Calculated properties

Formula & Space group & Case & Method & Electron affinity [eV] \\
\hline
C12H10Cl3N2Sb & P-1 & (001) surface, ending in Cl over 5 H, from the bulk band edges & r2SCAN+rVV10 & 4.01 \\
C40 CrSi₂(101̄0) & P6₂22 & terminated by a half layer of Si, with Si beneath, from the bulk band edges & r2SCAN meta-GGA & 4.00 \\
Ba2ZnSe3 & Pnma & (001) surface, ending in Zn over Se, from the bulk band edges & HSE06 hybrid DFT & 3.13 \\
Sr₂NbO₃N(001) & Cmcm & terminated by a half layer of ON, with Sr₂NbO₂ beneath, from the bulk band edges & r2SCAN meta-GGA & 3.96 \\